We ran a mean-field microkinetic model on RPBE//rev-vdW-DF2 (worse than guessing on published processes) on thermal ALD of TiSi2 from Ti(C6H6)2 first, then SiHCl3, then H2, on an Si-terminated C49-TiSi2(021) surface with a < c < b (doses: 10 Pa for 2 s then 100 Pa for 10 s then 100 Pa for 10 s, with 5 s purges) (remark: this model missed its lab check; growth from the precursor alone may be false; the model has no sink for the precursor's carbon, so any that stays limits growth; some by-products' volatility is assumed; no growth of TiSi2; that may be false, as this functional puts deposition too far uphill) and found that its net areal density of Si atoms added per cycle at 400 °C is 0.00 atoms/nm² and its net areal density of Ti atoms added per cycle at 400 °C is 0.00 atoms/nm².